Simulation summary

V2CoIr2CuAl2 (space group P-4m2)
functional: r2SCAN
L*: 74
CIELAB a*: 0.00
b* value: -6
colour coordinate C* (CIELAB): 6

tetragonal La3CrN5 (space group I4/mcm)
functional: r²SCAN shifted to the HSE06 gap
calculated offset of the absorption onset above the band gap: 0.59 eV
optical absorption edge at 10 μm⁻¹ (direct transitions only): 2.43 eV
direct absorption coefficient at 589 nm: 7.3 per μm
ideal solar cell efficiency η (thickness L = 0.5 μm, direct absorption): 22.3 %

orthorhombic Ag2GeBr4 (space group Fdd2)
functional: r²SCAN+rVV10
distance between the nearest germanium and bromine atoms: 2.63 Å
distance between the nearest silver and bromine atoms: 2.80 Å

tetragonal Mg2ZnAl9 (space group P4/mmm)
functional: r2SCAN
remark: metallic, and in good metals electrons carry most of the heat
B/G: 2.14
longitudinal speed of sound: 6.60 km/s
shear-wave speed cs: 3.54 km/s
average speed of sound: 3.95 km/s
T_Debye: 460 K
glass limit of κ_lat: 1.2 W/m·K

Tl2TiW3O12 (space group C2)
functional: r2SCAN
energy separation between the two highest valence bands: 0.02 eV

orthorhombic LiBi3O4I2 (space group Amm2)
functional: r²SCAN shifted to the HSE06 gap
long-wavelength limit of the optical refractive index n∞: 2.42
optical dielectric constant: 5.88
589 nm refractive index: 2.57
long-wavelength birefringence: 0.125
double refraction for 589 nm light: 0.159
Abbe's number: 12

InVTe2O8 (space group P21/c)
functional: r²SCAN+rVV10
elastic stiffness C11: 71.7 GPa
elastic stiffness C12: 26.9 GPa
elastic stiffness C13: 32.4 GPa
elastic stiffness C22: 100 GPa
elastic stiffness C23: 47.9 GPa
elastic stiffness C33: 98.1 GPa

triclinic C32H28Ag2F2N2O4 (space group P-1)
functional: r²SCAN+rVV10
volume per atom: 9.5 Å³/atom

triclinic C7H7Ag2BrO8S (space group P-1)
functional: r²SCAN+rVV10
B0: 27 GPa

monoclinic Cu2PuI8 (space group C2/m)
functional: r²SCAN+U+rVV10
electron occupation of the 3d subshell per copper atom: 9.8
occupied Cu 3d band center relative to the valence band maximum: -2.39 eV
electron occupation of the 6d subshell per plutonium atom: 2.5
electron occupation of the 5f subshell per plutonium atom: 5.1
occupied Pu 5f band center relative to the valence band maximum: -1.44 eV
electron occupation of the 5p subshell per iodine atom: 5.1

tetragonal Y2ZrSb3 (space group I4/mmm)
functional: r²SCAN+rVV10
⟨q_Bader⟩(Y): 1.69 e
⟨q_Bader⟩(Zr): 1.57 e
⟨q_Bader⟩(Sb): -1.65 e

K3IrO5 (space group P3121)
functional: r2SCAN
electron mass m* in the basal (ab) plane: 7.7 m_0

cubic SrLa2O4 (space group Fd-3m)
functional: HSE06
calculated Eg^dir: 5.14 eV
calculated band gap including spin-orbit coupling: 5.12 eV

triclinic Sr12Ti8O27 (space group P-1)
functional: r²SCAN+U shifted to the HSE06 gap
calculated offset of the absorption onset above the band gap: 0.22 eV
optical absorption edge at 10 μm⁻¹ (direct transitions only): 0.99 eV
direct absorption coefficient at 589 nm: 0.90 per μm
ideal solar cell efficiency η (thickness L = 0.5 μm, direct absorption): 16.8 %

trigonal PdZrF6 (space group P-31c)
functional: r2SCAN
electron occupation of the 4d subshell per palladium atom: 8.2
occupied Pd 4d band center relative to the valence band maximum: -1.24 eV
electron occupation of the 4d subshell per zirconium atom: 1.5
occupied Zr 4d band center relative to the valence band maximum: -4.39 eV
electron occupation of the 2p subshell per fluorine atom: 5.6
occupied F 2p band center relative to the valence band maximum: -3.42 eV

rhombohedral Zr6CO (space group R32)
functional: r2SCAN
elastic shear modulus: 59.9 GPa
Young's modulus of elasticity: 156 GPa
Poisson's ratio ν: 0.30
density: 6.42 g/cm3
K: 130 GPa
universal elastic anisotropy (AU): 0.14

tetragonal Ag8Ge (space group I4/mmm)
functional: r2SCAN
ħω_p (intraband, unscreened): 6.03 eV
lowest of the three principal unscreened plasma energies: 5.77 eV
plasmonic quality factor −ε1/ε2 at 633 nm: 1.9
solar absorptance of an opaque sample: 19 %
visible light transmission (VLT) through a 10 nm film: 34 %
spectral extent of optical hyperbolicity: 0.00 eV

NaAg3ZrTe4 (space group P-43m)
functional: r²SCAN + SOC
valence-band spin-orbit splitting ΔSO: 0.28 eV
spin splitting ΔEVB: 2 meV
SOC-induced conduction-band spin splitting: 0.00 meV
spin-splitting strength α in the conduction band: 0.06 eV Å

AgNb2F11 (space group Ibam)
functional: r2SCAN
distance between the nearest niobium and fluorine atoms: 1.89 Å
distance between the nearest silver and fluorine atoms: 2.43 Å

orthorhombic Mg6Pd5Sn (space group Immm)
functional: r2SCAN
elastic shear modulus: 29.2 GPa
Young's modulus of elasticity: 79.2 GPa
Poisson's ratio ν: 0.36
density: 6.60 g/cm3
K: 92.2 GPa
universal elastic anisotropy (AU): 5.5

rhombohedral MgAg12Al6 (space group R-3)
functional: r2SCAN
elastic stiffness C11: 160 GPa
elastic stiffness C12: 83.3 GPa
elastic stiffness C13: 69.9 GPa
elastic stiffness C33: 172 GPa
elastic stiffness C44: 28.5 GPa
elastic stiffness C14: 2.8 GPa

monoclinic RbTl2In3Cl6 (space group C2/m)
functional: r²SCAN+rVV10
calculated Eg^dir: 2.41 eV
calculated band gap including spin-orbit coupling: 2.30 eV

CaHAt (space group P4/nmm)
functional: r²SCAN+rVV10
electron effective mass for density of states calculations: 0.79 m_0
effective conduction band density of states (300 K): 1.8e+19 cm⁻³
energy offset of the second conduction band from the first: 0.00 eV
mh*: 0.67 m_0
valence band DOS mass: 1.0 m_0
effective density of states for holes at T = 300 K: 2.6e+19 cm⁻³

Cs2RbNp2O7 (space group P-1)
functional: r²SCAN+U
total magnetic moment per atom: 0.00 μB/atom